| compound | symmetry | theory | ion-clamped dielectric constant | real part of the refractive index | linear birefringence | reflectivity below the band gap | electronic contribution to the polarizability [Å³ per formula unit] |
|---|---|---|---|---|---|---|---|
| Ba2LuTaO6 | Fm-3m | hybrid DFT (HSE06) | 4.11 | 2.03 | 0.000 | 0.115 | 17.9 |